Computed values

Formula	System	Method	Remark	Reverse reaction barrier with respect to separately adsorbed products [eV]	Transition-state energy referenced to the vapor-phase reactant [eV]
O3(ads) → O2(ads) + O(ads) on Rh(111) at an O precoverage of 6.0 nm⁻²	1.01 nm² cell	rev-vdW-DF2	this method missed its lab check on clean surfaces' barriers	2.10	-2.22